Within DFT-r2SCAN, Nb9W in P21/m is found to have a ΔH$_f$ of 0.0 eV per atom.

monoclinic Ni7 V3 in C2/m was studied in DFT-r2SCAN, where its ΔH$_f$ equals -0.2 eV per atom.